First-principles data

hexagonal Ru (P6_3/mmc), randomly placed W atoms on Ru sites, 12.0 per 100 lattice sites
functional: PBEsol
typical nearest-neighbour W–W separation: 2.75 angstrom
typical distance d(W–Ru) to the closest Ru atom: 2.62 angstrom
typical nearest-neighbour Ru–Ru separation: 2.62 angstrom